r2SCAN predicts that Ir$_3$ZnSr$_4$O$_{12}$ (space group P-1, triclinic) has a density of 7.99 g/cm³, an energy above competing phases of 25 meV/atom, a cohesive energy of 5.11 eV/atom and a states at Fermi level of 0.15 per eV per atom.
r²SCAN+rVV10 predicts that Dy$_2$CsCl$_7$ (space group Pnma, orthorhombic) has a density of 4.13 g/cm³ and an energy above competing phases of -23 meV/atom.
r2SCAN predicts that Ga$_9$Cu$_2$Y$_3$ (space group Immm, orthorhombic) has a formation energy of -0.5 eV per atom.
r2SCAN gives Mg2MnF6 (space group P-31m) a free path beyond which half of the heat is carried at 300 K by the Boltzmann equation in r2SCAN of 21.3 nm and a share of the heat-carrying phonons' scattering that is by four-phonon collisions at 300 K by the Boltzmann equation in r2SCAN of 6.6 %.